First-principles data

Mg2Si in Pnma was studied in r2SCAN + SOC (remark: The undoped crystal's own electrons and holes change the coefficient by 10 μV/K or more up to 10²¹ per cm³ at 300 K, up to 10²¹ at 600 K and up to 10²¹ at 900 K, and the second set's often at heavier doping and lower temperature too. Those values hang on the overlap, and on giving electrons and holes the same relaxation time. r2SCAN can close a real gap), where its thermoelectric power of the undoped crystal at room temperature equals 7 μV/K, its thermoelectric power of the undoped crystal at 600 K equals 10 μV/K and its thermoelectric power of the undoped crystal at 900 K equals 10 μV/K.